Relaxed structures from a DFT study of these cases:
- Ge on Ga's site with added H near the interface of Al2O3 on cation-terminated In0.5Ga0.5As(001)
- Ge on Ga's site near the interface of Al2O3 on cation-terminated In0.5Ga0.5As(001)

They can include metastable forms and reference structures, such as a clean host or a free molecule. Learned potentials proposed many of the starting structures, and made any amorphous part.

A periodic cell (Al58As48Ga27GeH3In28O98, charge +2), relaxed in r2SCAN:
263
Lattice="11.849 0 0 0 11.7451 0 0.4268 0.5867 31.418" pbc="T T T"
In 6.546 5.629 0.007
In 0.483 0.108 0.05
Ga 9.112 3.133 0.095
O 7.903 10.598 0.133
Ga 2.675 3.306 0.225
In 11.452 6.605 0.265
In 6.155 0.06 0.454
Ga 8.999 9.276 0.845
Ga 2.933 9.163 0.855
As 4.409 4.735 1.505
As 7.676 1.806 1.658
As 10.285 4.708 1.656
As 7.564 7.461 1.739
As 1.713 1.659 1.819
As 1.575 7.458 1.827
As 10.58 10.775 1.88
As 4.451 10.623 2.004
In 0.084 3.216 3.097
In 5.952 3.267 3.059
Ga 9.055 0.361 3.208
Ga 3.14 6.074 3.172
Ga 8.915 6.068 3.23
In 6.032 8.955 3.265
In 0.116 9.111 3.302
Ga 3.041 0.345 3.384
As 1.73 4.623 4.623
As 7.676 10.528 4.612
As 4.499 1.796 4.711
As 10.352 1.83 4.699
As 7.556 4.62 4.685
As 4.372 7.584 4.721
As 10.332 7.567 4.667
As 1.724 10.539 4.786
In 6.083 0.239 6.099
In 0.082 0.308 6.139
Ga 3.08 3.213 6.141
In 0.14 6.12 6.084
In 6.015 6.131 6.147
Ga 8.996 9.066 6.111
Ga 8.961 3.212 6.151
Ga 3.07 9.071 6.204
As 1.718 1.744 7.623
As 7.633 1.718 7.631
As 4.427 4.669 7.635
As 10.371 4.663 7.585
As 1.698 7.584 7.627
As 7.626 7.613 7.611
As 4.473 10.548 7.615
As 10.344 10.546 7.6
Ga 3.103 0.27 9.046
Ga 9.007 6.117 9.017
In 11.932 9.069 9.043
Ga 9 0.255 9.069
In 6.037 3.2 9.074
In 11.956 3.208 9.073
Ga 3.069 6.13 9.072
In 6.028 9.067 9.088
As 7.647 4.684 10.546
As 10.38 7.535 10.516
As 1.712 10.535 10.493
As 4.446 1.741 10.562
As 10.36 1.728 10.569
As 1.696 4.693 10.554
As 4.443 7.567 10.563
As 7.644 10.531 10.564
Ga 8.949 8.935 11.913
Ga 3.025 9.034 11.938
In 0.202 0.317 11.969
In 6.048 0.258 12.006
Ga 3.068 3.234 11.974
Ga 9.071 3.282 11.996
In 6.075 6.143 12.05
In 11.98 6.14 12.063
As 10.585 10.231 13.228
As 4.382 10.514 13.353
As 1.692 1.843 13.485
As 7.598 1.884 13.483
As 4.446 4.659 13.479
As 1.716 7.628 13.546
As 10.379 4.687 13.565
As 7.674 7.59 13.574
H 9.608 11.138 14.057
Ga 3.094 0.295 14.747
In 5.982 9.137 14.841
Ga 3.096 6.128 14.933
In 5.928 3.251 15.087
In 11.959 3.252 15.074
Ga 9.03 6.099 15.088
In 11.868 8.896 15.119
Ge 8.749 0.643 15.202
As 1.607 10.72 16.178
As 7.422 10.788 16.341
As 4.492 1.478 16.369
As 4.51 7.61 16.395
As 1.79 4.724 16.485
As 10.434 1.628 16.589
As 7.641 4.589 16.562
As 10.383 7.44 16.736
Ga 2.901 9.102 17.426
Ga 8.814 9.16 17.552
Ga 3.066 2.937 17.66
In 6.414 6.508 17.828
Ga 8.832 2.892 18.051
O 1.531 8.039 18.14
In 0.6 0.371 18.151
In 6.027 0.509 18.395
In 0.594 6.188 18.351
O 7.361 8.264 18.367
O 1.598 2.157 18.591
O 7.851 1.537 18.936
O 4.345 3.364 18.943
H 9.715 3.717 19.017
O 2.763 10.093 19.088
O 8.75 10.242 19.127
O 3.345 6.041 19.513
O 4.256 0.754 19.62
Al 1.336 8.981 19.607
O 5.719 10.341 19.657
O 0.727 4.646 19.791
Al 4.576 4.872 19.797
O 6.06 5.879 19.793
Al 7.217 9.372 19.773
O 11.486 9.371 19.8
O 11.69 11.795 20.018
Al 1.145 2.976 20.1
Al 10.202 10.697 20.159
Al 4.008 10.831 20.166
O 11.858 7.012 20.467
Al 4.365 2.284 20.622
Al 8.027 1.502 20.779
O 11.456 2.537 20.825
O 6.276 2.219 20.885
O 2.31 8.356 20.939
Al 3.113 6.834 21.014
O 9.587 0.521 21.127
O 2.607 2.962 21.096
O 7.199 8.257 21.181
Al 0.47 5.55 21.279
Al 11.016 8.373 21.333
O 4.764 4.049 21.377
Al 6.216 6.75 21.377
O 9.6 9.566 21.401
O 8.572 3.128 21.498
Al 11.429 0.907 21.706
O 3.209 10.641 21.808
Al 6.713 3.709 21.919
O 7.35 11.936 21.916
Al 10.299 3.326 21.962
O 2.138 5.686 22.003
O 4.568 6.945 21.987
O 4.314 1.212 22.191
O 10.964 4.947 22.242
O 1.273 0.955 22.406
O 6.938 5.46 22.356
Al 3.072 4.106 22.458
O 9.918 7.416 22.452
Al 8.512 8.577 22.494
O 0.361 9.091 22.497
Al 2.179 9.266 22.475
Al 5.992 1.085 22.637
Al 8.988 11.512 22.829
Al 2.884 12.11 22.854
O 10.87 11.456 23.045
O 11.024 2.313 23.234
O 6.527 2.7 23.357
Al 10.279 6.072 23.515
O 1.615 3.77 23.613
O 2.899 8.113 23.633
O 4.18 4.758 23.706
O 8.567 9.979 23.669
Al 1.084 2.078 23.823
Al 3.827 6.571 23.835
O 7.63 7.699 23.813
Al 11.827 10.24 23.821
O 8.84 1.195 23.948
Al 7.259 6.01 24.058
O 1.819 10.354 24.062
O 8.953 5.189 24.234
O 6.186 0.464 24.384
O 2.816 1.303 24.38
O 11.777 6.385 24.433
Al 7.335 1.793 24.621
Al 1.198 5.131 24.743
O 5.328 6.828 24.718
Al 10.326 1.682 24.907
Al 8.195 8.944 25.097
Al 2.428 8.998 25.102
O 12.106 1.46 25.24
Al 5.06 4.612 25.247
O 6.813 4.775 25.244
O 11.041 9.558 25.231
O 2.653 5.959 25.254
O 6.38 9.545 25.386
O 9.496 7.558 25.535
Al 8.555 4.147 25.707
Al 11.43 7.782 25.712
O 10.259 3.365 25.77
Al 3.715 1.448 25.907
Al 5.423 8.164 25.9
Al 6.098 11.219 25.863
O 4.659 3.001 25.972
O 7.849 2.528 26.082
O 1.27 8.326 26.213
O 3.755 8.758 26.213
O 9.762 0.497 26.264
O 1.059 4.308 26.312
O 4.587 11.784 26.547
O 8.614 9.694 26.693
Al 10.303 10.508 26.703
Al 0.756 1.048 26.85
O 4.558 5.346 26.894
Al 2.647 5.102 27.031
Al 9.398 6.649 27.049
O 11.163 6.567 27.046
O 2.412 1.483 27.137
Al 11.436 3.667 27.09
O 6.601 7.464 27.074
O 12.111 11.173 27.058
O 6.964 12.051 27.205
O 8.748 5.037 27.253
Al 8.478 1.271 27.371
Al 2.624 8.094 27.598
Al 4.885 3.652 27.746
O 11.564 2.071 27.87
O 1.941 6.452 27.983
Al 7.651 8.829 28.036
Al 5.627 6.323 28.12
O 3.132 3.804 28.214
O 10.839 9.445 28.207
Al 12.129 6.204 28.446
O 4.193 7.551 28.396
O 6.072 9.705 28.43
Al 5.436 12.089 28.364
O 4.937 2.079 28.473
O 8.835 2.655 28.546
O 6.295 4.605 28.474
O 8.885 7.458 28.462
Al 12.228 10.411 28.617
Al 8.041 4.211 28.721
O 11.766 4.494 28.687
O 1.977 9.52 28.686
Al 3.105 1.945 28.769
O 9.256 12.035 28.81
Al 10.565 1.414 29.226
O 3.731 11.895 29.157
Al 5.212 8.558 29.425
Al 10.01 8.467 29.459
O 8.451 9.49 29.526
O 6.209 7.11 29.738
O 11.451 7.179 29.677
O 11.765 11.771 29.714
Al 3.038 10.464 29.765
Al 8.098 11.149 29.791
O 6.541 12.014 29.835
O 1.74 2.132 29.925
Al 0.651 3.535 30.02
O 8.346 4.744 30.436
O 10.907 2.674 30.573
O 4.195 9.369 30.583
H 4.152 3.256 30.68
O 1.501 4.65 31.071
O 10.48 8.809 31.18
O 2.15 10.766 31.253

A periodic cell (Al58As48Ga27GeH3In28O98, charge +2), relaxed in r2SCAN:
263
Lattice="11.849 0 0 0 11.7451 0 0.4268 0.5867 31.418" pbc="T T T"
In 6.541 5.627 0.013
In 0.471 0.115 0.051
Ga 9.106 3.137 0.101
O 7.897 10.603 0.134
Ga 2.669 3.312 0.229
In 11.454 6.596 0.269
In 6.146 0.06 0.457
Ga 8.992 9.276 0.842
Ga 2.915 9.165 0.852
As 4.401 4.732 1.506
As 7.666 1.805 1.655
As 10.275 4.707 1.658
As 7.555 7.46 1.736
As 1.702 1.659 1.816
As 1.567 7.456 1.826
As 10.568 10.776 1.881
As 4.438 10.619 1.999
In 0.068 3.207 3.097
In 5.939 3.256 3.059
Ga 9.035 0.356 3.208
Ga 3.127 6.069 3.171
Ga 8.899 6.062 3.229
In 6.014 8.947 3.26
In 0.097 9.102 3.298
Ga 3.024 0.335 3.38
As 1.715 4.614 4.616
As 7.656 10.516 4.608
As 4.483 1.782 4.705
As 10.33 1.828 4.695
As 7.542 4.608 4.68
As 4.355 7.575 4.718
As 10.317 7.554 4.662
As 1.705 10.527 4.779
In 6.053 0.216 6.098
In 11.898 0.29 6.123
Ga 3.06 3.195 6.132
In 0.118 6.1 6.08
In 5.992 6.111 6.137
Ga 8.973 9.047 6.105
Ga 8.945 3.207 6.157
Ga 3.043 9.054 6.201
As 1.682 1.727 7.598
As 7.619 1.69 7.615
As 4.406 4.648 7.625
As 10.351 4.662 7.597
As 1.675 7.559 7.623
As 7.603 7.588 7.598
As 4.436 10.528 7.615
As 10.323 10.521 7.586
Ga 3.037 0.244 9.032
In 6.025 3.174 9.049
Ga 8.988 6.123 9.036
In 11.905 9.042 9.034
Ga 8.97 0.214 9.06
In 11.936 3.185 9.064
Ga 3.046 6.1 9.067
In 5.993 9.027 9.069
As 4.399 1.72 10.5
As 10.35 1.68 10.538
As 7.641 4.644 10.527
As 10.33 7.577 10.544
As 1.67 10.495 10.504
As 7.597 10.488 10.542
As 1.668 4.669 10.555
As 4.417 7.532 10.559
Ga 3.067 3.202 11.946
Ga 3 8.997 11.94
In 5.959 11.961 11.93
Ga 9.026 3.187 11.968
In 6.066 6.097 12.018
In 11.936 6.143 12.026
Ga 8.904 8.972 11.983
In 11.951 11.96 11.987
As 1.754 1.69 13.399
As 7.542 1.743 13.385
As 4.39 10.432 13.362
As 10.309 10.427 13.434
As 4.459 4.613 13.463
As 10.388 4.625 13.508
As 1.653 7.624 13.544
As 7.647 7.514 13.581
Ge 8.875 11.932 14.738
Ga 3.077 11.904 14.785
In 0.242 3.172 14.886
Ga 3.135 6.144 14.873
In 5.987 9.072 14.888
In 5.976 3.15 15.029
Ga 9.008 5.994 15.062
In 11.751 8.917 15.069
H 9.383 2.794 15.366
As 10.143 1.76 16.161
As 1.482 10.692 16.229
As 4.53 1.379 16.341
As 1.942 4.543 16.336
As 7.493 10.71 16.301
As 4.436 7.61 16.436
As 7.592 4.548 16.591
As 10.372 7.35 16.695
Ga 2.777 9.061 17.502
Ga 8.828 9.1 17.562
Ga 3.162 2.827 17.67
In 6.376 6.507 17.816
In 0.609 5.962 17.987
Ga 8.809 2.824 18.051
O 1.469 7.892 18.208
In 6.075 0.433 18.337
O 7.38 8.219 18.401
O 1.682 2.097 18.626
In 1.3 11.764 18.615
O 7.857 1.485 18.949
O 4.408 3.351 18.942
H 9.828 3.573 18.94
O 2.854 10.237 19.018
O 8.762 10.214 19.139
O 3.418 6.043 19.503
O 4.296 0.76 19.624
O 0.714 4.718 19.713
O 5.767 10.335 19.669
Al 4.627 4.86 19.794
O 6.112 5.866 19.802
Al 0.959 8.42 19.774
O 11.328 9.328 19.828
Al 7.248 9.354 19.782
Al 1.167 3.025 20.056
O 11.764 11.75 20.115
Al 10.191 10.74 20.17
Al 4.086 10.833 20.186
Al 4.405 2.29 20.624
O 11.883 7.129 20.639
Al 8.044 1.506 20.787
O 11.503 2.572 20.813
O 6.304 2.225 20.905
O 2.344 8.377 20.877
Al 3.17 6.849 20.992
O 9.625 0.567 21.107
O 2.623 3.005 21.069
Al 0.493 5.576 21.247
O 7.207 8.27 21.21
O 4.795 4.054 21.382
Al 6.242 6.747 21.378
O 8.594 3.151 21.479
Al 10.908 8.473 21.472
O 9.538 9.705 21.514
Al 11.464 0.937 21.725
O 3.251 10.652 21.807
Al 10.322 3.349 21.937
Al 6.742 3.721 21.927
O 7.379 11.938 21.919
O 2.161 5.701 21.955
O 4.599 6.971 21.99
O 4.333 1.226 22.196
O 10.961 4.993 22.195
O 1.31 0.98 22.417
Al 3.09 4.128 22.444
O 6.961 5.472 22.372
Al 2.193 9.291 22.428
O 9.85 7.469 22.498
O 0.366 9.159 22.501
Al 6.019 1.101 22.636
Al 8.436 8.633 22.562
Al 9.014 11.492 22.824
Al 2.91 12.116 22.876
O 10.889 11.502 23.08
O 11.047 2.345 23.217
O 6.556 2.715 23.364
Al 10.281 6.088 23.501
O 1.624 3.804 23.599
O 2.89 8.128 23.6
O 4.185 4.783 23.7
O 8.536 10.013 23.744
Al 1.117 2.107 23.828
Al 3.828 6.593 23.834
O 8.86 1.206 23.93
O 7.594 7.724 23.864
Al 11.867 10.303 23.853
O 1.859 10.393 24.05
Al 7.272 6.022 24.072
O 8.966 5.21 24.236
O 6.2 0.475 24.383
O 2.838 1.339 24.386
O 11.776 6.409 24.416
Al 7.361 1.796 24.619
Al 1.201 5.156 24.739
O 5.314 6.832 24.741
Al 10.341 1.689 24.888
Al 2.439 9.011 25.079
O 12.123 1.474 25.23
Al 5.066 4.651 25.249
O 2.654 5.986 25.247
Al 8.182 8.959 25.151
O 11.052 9.584 25.23
O 6.824 4.793 25.255
O 6.373 9.562 25.421
O 9.498 7.585 25.554
Al 8.569 4.157 25.708
Al 11.431 7.807 25.71
O 10.272 3.378 25.755
Al 3.725 1.48 25.918
Al 5.423 8.173 25.921
Al 6.098 11.241 25.866
O 4.663 3.034 25.971
O 7.863 2.539 26.079
O 1.276 8.347 26.191
O 3.755 8.778 26.198
O 9.769 0.511 26.255
O 1.065 4.327 26.304
O 4.591 11.809 26.55
O 8.62 9.713 26.729
Al 10.307 10.527 26.712
Al 0.761 1.068 26.849
O 4.559 5.369 26.901
Al 2.652 5.123 27.031
O 11.175 6.583 27.04
O 2.415 1.506 27.14
Al 11.441 3.685 27.083
Al 9.409 6.661 27.06
O 6.619 7.473 27.079
O 12.115 11.192 27.057
O 6.966 12.07 27.205
O 8.768 5.044 27.255
Al 8.486 1.279 27.366
Al 2.628 8.12 27.586
Al 4.888 3.674 27.744
O 11.563 2.088 27.862
O 1.947 6.477 27.974
Al 5.637 6.337 28.123
Al 7.662 8.834 28.063
O 3.134 3.826 28.215
O 10.852 9.454 28.209
Al 12.139 6.22 28.443
O 4.204 7.578 28.377
Al 5.44 12.117 28.368
O 4.938 2.101 28.471
O 8.852 2.662 28.544
O 6.306 4.617 28.465
O 8.897 7.463 28.477
O 6.091 9.71 28.454
Al 12.234 10.431 28.618
Al 8.051 4.217 28.721
O 11.774 4.51 28.68
O 1.985 9.543 28.673
Al 3.106 1.968 28.775
O 9.258 12.04 28.801
Al 10.555 1.438 29.219
O 3.738 11.915 29.162
Al 5.212 8.567 29.433
Al 10.027 8.477 29.468
O 8.47 9.498 29.543
O 6.201 7.112 29.744
O 11.463 7.191 29.678
O 11.76 11.791 29.709
Al 3.042 10.481 29.762
Al 8.1 11.159 29.791
O 6.547 12.035 29.832
O 1.735 2.147 29.921
Al 0.647 3.549 30.021
O 8.343 4.746 30.436
O 10.904 2.69 30.569
O 4.187 9.376 30.581
H 4.14 3.256 30.678
O 1.498 4.664 31.072
O 10.487 8.808 31.19
O 2.14 10.773 31.243

A periodic cell (Al58As48Ga27GeH3In28O98, charge +2), relaxed in r2SCAN:
263
Lattice="11.849 0 0 0 11.7451 0 0.4268 0.5867 31.418" pbc="T T T"
In 0.476 0.113 0.048
In 6.54 5.628 0.007
Ga 9.108 3.135 0.098
O 7.893 10.597 0.133
Ga 2.667 3.311 0.229
In 11.445 6.603 0.266
In 6.145 0.059 0.453
Ga 8.989 9.276 0.845
Ga 2.924 9.166 0.853
As 4.397 4.74 1.509
As 7.664 1.807 1.657
As 10.274 4.712 1.66
As 7.55 7.464 1.74
As 1.698 1.663 1.82
As 1.563 7.462 1.827
As 10.565 10.781 1.881
As 4.438 10.626 2.005
In 0.07 3.218 3.101
In 5.938 3.265 3.057
Ga 9.035 0.362 3.212
Ga 3.124 6.079 3.175
Ga 8.899 6.07 3.23
In 6.015 8.955 3.266
In 0.098 9.112 3.298
Ga 3.024 0.346 3.383
As 1.711 4.629 4.627
As 7.653 10.53 4.618
As 4.481 1.798 4.709
As 10.33 1.838 4.702
As 7.538 4.622 4.683
As 4.352 7.589 4.726
As 10.314 7.569 4.665
As 1.704 10.541 4.783
In 6.049 0.235 6.105
In 11.905 0.306 6.133
Ga 3.063 3.214 6.138
In 0.117 6.126 6.089
In 5.992 6.127 6.144
Ga 8.975 9.063 6.11
Ga 8.941 3.223 6.158
Ga 3.042 9.074 6.208
As 1.691 1.746 7.612
As 7.609 1.716 7.623
As 4.402 4.672 7.637
As 10.344 4.683 7.598
As 1.671 7.59 7.636
As 7.601 7.61 7.606
As 10.327 10.538 7.594
As 4.43 10.554 7.627
Ga 8.982 6.142 9.041
Ga 8.975 0.246 9.052
Ga 3.042 0.269 9.06
In 6.018 3.2 9.066
In 11.942 3.219 9.06
Ga 3.042 6.132 9.078
In 5.989 9.051 9.074
In 11.91 9.074 9.06
As 10.355 1.713 10.532
As 4.392 1.762 10.54
As 7.628 4.677 10.543
As 1.658 10.544 10.538
As 7.608 10.521 10.534
As 1.663 4.701 10.56
As 4.411 7.567 10.57
As 10.351 7.57 10.553
In 5.981 0.244 11.934
Ga 8.903 8.973 11.944
In 11.968 0.309 12.021
Ga 3.033 3.243 11.984
Ga 9.059 3.238 11.953
In 6.042 6.124 12.041
Ga 2.993 9.033 11.955
In 11.94 6.137 12.075
As 7.574 1.829 13.421
As 10.331 10.437 13.415
As 4.384 10.493 13.359
As 1.679 1.825 13.492
As 4.419 4.657 13.49
As 10.365 4.631 13.559
As 7.655 7.557 13.559
As 1.651 7.655 13.554
Ge 8.682 11.774 14.559
Ga 3.078 12.01 14.749
In 5.982 9.093 14.85
Ga 3.08 6.16 14.932
In 5.925 3.196 15.058
In 12.026 3.294 15.091
Ga 9.027 6.068 15.065
In 11.789 8.952 15.116
H 9.992 0.843 15.795
As 1.582 10.716 16.189
As 7.464 10.757 16.309
As 4.49 1.451 16.367
As 4.503 7.6 16.407
As 7.62 4.565 16.524
As 1.837 4.748 16.508
As 10.385 7.399 16.719
As 10.618 1.84 16.818
Ga 2.895 9.099 17.414
Ga 8.818 9.108 17.527
Ga 3.102 2.939 17.668
In 6.419 6.484 17.82
Ga 8.801 2.948 18.091
O 1.535 8.037 18.142
In 0.625 0.405 18.173
In 6.034 0.529 18.389
In 0.597 6.189 18.361
O 7.36 8.241 18.361
O 1.666 2.16 18.627
O 7.86 1.53 18.931
O 4.383 3.362 18.948
H 9.545 3.859 19.098
O 2.779 10.092 19.079
O 8.764 10.222 19.092
O 3.361 6.034 19.517
O 4.269 0.757 19.623
Al 1.344 8.993 19.6
O 5.74 10.351 19.631
O 0.744 4.641 19.799
Al 4.595 4.869 19.806
O 6.078 5.875 19.792
Al 7.23 9.365 19.756
O 11.486 9.352 19.784
O 11.727 11.762 20.043
Al 1.173 2.977 20.116
Al 10.213 10.685 20.143
Al 4.022 10.832 20.157
O 11.857 6.998 20.467
Al 4.382 2.283 20.63
Al 8.037 1.494 20.778
O 11.472 2.525 20.814
O 6.29 2.214 20.889
O 2.312 8.354 20.932
Al 3.122 6.835 21.012
O 9.597 0.512 21.109
O 2.63 2.965 21.114
O 7.204 8.26 21.173
Al 0.482 5.545 21.283
Al 11.02 8.366 21.324
O 4.785 4.047 21.385
Al 6.228 6.749 21.375
O 9.601 9.56 21.386
O 8.584 3.115 21.506
Al 11.447 0.892 21.697
O 3.219 10.638 21.8
Al 6.727 3.706 21.922
O 7.363 11.932 21.917
Al 10.314 3.316 21.954
O 2.149 5.689 22.008
O 4.579 6.947 21.984
O 4.329 1.205 22.194
O 10.973 4.939 22.242
O 1.286 0.954 22.406
O 6.951 5.459 22.355
O 9.922 7.413 22.448
Al 3.086 4.11 22.468
Al 8.517 8.576 22.486
O 0.364 9.089 22.488
Al 2.184 9.266 22.467
Al 6.006 1.082 22.64
Al 8.999 11.511 22.824
Al 2.895 12.107 22.853
O 10.877 11.454 23.04
O 11.037 2.31 23.231
O 6.538 2.699 23.36
Al 10.287 6.067 23.508
O 1.624 3.771 23.617
O 2.905 8.114 23.628
O 4.19 4.763 23.711
O 8.578 9.977 23.662
Al 1.092 2.077 23.822
Al 3.833 6.575 23.834
O 7.633 7.701 23.807
Al 11.831 10.237 23.815
O 8.852 1.193 23.946
Al 7.271 6.01 24.055
O 1.823 10.353 24.054
O 8.962 5.191 24.234
O 6.199 0.462 24.386
O 2.825 1.303 24.379
O 11.781 6.386 24.431
Al 7.347 1.791 24.621
Al 1.204 5.133 24.744
O 5.331 6.83 24.722
Al 10.335 1.684 24.904
Al 8.2 8.945 25.092
Al 2.432 8.998 25.097
O 12.114 1.462 25.24
O 6.822 4.78 25.245
O 11.046 9.559 25.228
Al 5.069 4.622 25.252
O 2.658 5.963 25.254
O 6.385 9.547 25.385
O 9.497 7.561 25.535
Al 8.562 4.149 25.706
Al 11.433 7.783 25.708
O 10.266 3.367 25.767
Al 3.72 1.454 25.907
Al 5.426 8.168 25.901
Al 6.103 11.22 25.865
O 4.664 3.008 25.974
O 7.856 2.53 26.082
O 1.273 8.328 26.209
O 3.758 8.764 26.21
O 9.767 0.5 26.264
O 1.063 4.313 26.314
O 4.593 11.789 26.548
O 8.617 9.698 26.69
Al 10.307 10.51 26.7
Al 0.76 1.051 26.851
O 4.562 5.351 26.898
Al 2.65 5.108 27.032
O 11.166 6.572 27.045
Al 9.4 6.652 27.048
O 2.415 1.488 27.137
Al 11.44 3.671 27.089
O 6.604 7.468 27.076
O 12.114 11.176 27.058
O 6.968 12.054 27.207
O 8.755 5.039 27.254
Al 8.483 1.271 27.37
Al 2.625 8.1 27.595
Al 4.888 3.657 27.747
O 11.567 2.075 27.87
O 1.942 6.458 27.983
Al 7.653 8.833 28.032
Al 5.629 6.328 28.121
O 3.134 3.811 28.216
O 10.839 9.449 28.207
Al 12.131 6.209 28.445
O 4.194 7.558 28.394
O 6.073 9.709 28.429
Al 5.435 12.095 28.363
O 4.938 2.084 28.476
O 8.847 2.658 28.546
O 6.3 4.608 28.473
O 8.886 7.462 28.461
Al 12.227 10.417 28.618
Al 8.046 4.213 28.72
O 11.766 4.499 28.686
O 1.977 9.525 28.684
Al 3.105 1.952 28.77
O 9.253 12.038 28.811
Al 10.557 1.426 29.223
O 3.73 11.9 29.157
Al 5.211 8.564 29.425
Al 10.009 8.471 29.459
O 8.451 9.493 29.524
O 6.206 7.112 29.74
O 11.45 7.184 29.677
O 11.76 11.778 29.714
Al 3.037 10.469 29.763
Al 8.094 11.152 29.789
O 6.537 12.018 29.834
O 1.74 2.139 29.926
Al 0.648 3.54 30.02
O 8.343 4.745 30.437
O 10.905 2.68 30.575
O 4.193 9.374 30.583
H 4.147 3.259 30.688
O 1.495 4.656 31.073
O 10.473 8.808 31.183
O 2.144 10.77 31.249
